Compound	Case	Method	Remark	E_b (positive = bound) vs. 2 isolated interstitial H atoms 5.8 Å into a-InGaZn₄O₇, E_F at the VBM of a-InGaZn₄O₇ [eV]	Binding energy of 2 H atoms relative to separate interstitials 5.8 Å into amorphous InGaZn₄O₇ (positive if bound), Fermi level at the amorphous InGaZn₄O₇ conduction-band edge [eV]
V_O with 2 added H near the a-HfO₂/a-InGaZn₄O₇ interface	a-InGaZn₄O₇ side of interface 1, d = 2.7 Å	r2SCAN meta-GGA	one site in one model; includes a wider rearrangement of the stack; an unsure charge correction; a lower structure may be missing; the passivant doesn't stay bonded at the defect; not checked against measurements	0.96	0.96